DFT results

Cs2 Ga1 Lu1 O4 (P6$_3$mc, hexagonal) was studied in r2SCANh, where its calculated minimum direct energy gap equals 3.89 eV and its calculated density equals 5.26 g/cc.